Computed values

Q: What does PBE give for silver(I) chromate (Ag2CrO4) (Fddd)?
A: The net magnetic moment is 0.00 μB/atom.

Task: estimate the PBE result for Mn5Si3-type Si3Y5.
Answer: net magnetic moment 0.00 μB/atom

Task: estimate the r2SCAN result for SiTe4 (P-4).
Answer: net magnetic moment 0.00 μB/atom

Task: estimate the r2SCAN+rVV10 result for HgPt2I6 (P1).
Answer: net magnetic moment 0.00 μB/atom

Q: What does r2SCAN+D4 give for As3PO2S4 (P21/m)?
A: The net magnetic moment is 0.00 μB/atom.

Q: What does r2SCAN+U give for CsF7Fe2 (Cmmm)?
A: The net magnetic moment is 0.00 μB/atom.

Q: What does r2SCAN+U give for CrO6PaTc (P312)?
A: The net magnetic moment is 0.00 μB/atom.

Task: estimate the HSE06 result for Cl2CsKO8 (Pm).
Answer: net magnetic moment 0.00 μB/atom

Task: estimate the r2SCAN result for IrNiO5Sr2 (P4/mmm).
Answer: net magnetic moment 0.33 μB/atom

Q: What does r2SCAN give for BF5Pd (Cmcm)?
A: The net magnetic moment is 0.00 μB/atom.

Q: What does PBE give for Eu2SSe (R-3m)?
A: The net magnetic moment is 3.49 μB/atom.

Q: What does PBE give for AlNiP (Pnma)?
A: The net magnetic moment is 0.00 μB/atom.

Q: What does r2SCAN+rVV10 give for BeBrH2N (C2221)?
A: The net magnetic moment is 0.00 μB/atom.

Task: estimate the r2SCAN result for As3Ca2CuMn2 (P63/mmc).
Answer: net magnetic moment 0.00 μB/atom

Q: What does PBE give for AlF6Rb3 (Fm-3m)?
A: The net magnetic moment is 0.00 μB/atom.

Q: What does r2SCAN0 give for NaLiBa2F6 (Fm-3m)?
A: The net magnetic moment is 0.00 μB/atom.

Task: estimate the PBE result for C3TaZr2 (P-3m1).
Answer: net magnetic moment 0.00 μB/atom

Q: What does r2SCAN give for AcAuAl2 (Cmcm)?
A: The net magnetic moment is 0.00 μB/atom.

Q: What does PBE give for thallium vanadium sulfide (Tl3VS4) (I-43m)?
A: The net magnetic moment is 0.00 μB/atom.

Q: What does r2SCAN+rVV10 give for BaMo2N4O3Y2 (I4/mmm)?
A: The net magnetic moment is 0.00 μB/atom.

Task: estimate the r2SCAN+rVV10 result for Rb3Y4Sb3S12 (P-1).
Answer: net magnetic moment 0.00 μB/atom

Task: estimate the r2SCAN+rVV10 result for As2Be2LiNa (P4/nmm).
Answer: net magnetic moment 0.00 μB/atom

Task: estimate the r2SCAN+rVV10 result for BaLaNiO4 (I4mm) (remark: the magnetic order is undecided).
Answer: net magnetic moment 0.00 μB/atom

Task: estimate the r2SCAN+rVV10 result for As3Ba2RbTh (Cc).
Answer: net magnetic moment 0.00 μB/atom

Task: estimate the r2SCAN+rVV10 result for MgGeP2 (I-42d).
Answer: net magnetic moment 0.00 μB/atom

Task: estimate the r2SCAN result for Cu2LaO4Rb (P4/mmm).
Answer: net magnetic moment 0.00 μB/atom

Q: What does PBE0 give for α-LiGaO2 (R-3m)?
A: The net magnetic moment is 0.00 μB/atom.

Q: What does r2SCAN give for INa2Ni2O4 (C2/m) (remark: the magnetic order is undecided)?
A: The net magnetic moment is 0.11 μB/atom.

Q: What does r2SCAN give for Tm2AuSi3 (Imm2) (remark: 4f moments left out)?
A: The net magnetic moment is 0.00 μB/atom.

Task: estimate the r2SCANh result for AlCa2NbO6 (I4/m).
Answer: net magnetic moment 0.00 μB/atom

Task: estimate the r2SCAN result for Fe6Ga6Hf (Immm).
Answer: net magnetic moment 1.07 μB/atom

Task: estimate the r2SCAN result for CsF3Pd (Pm-3m).
Answer: net magnetic moment 0.40 μB/atom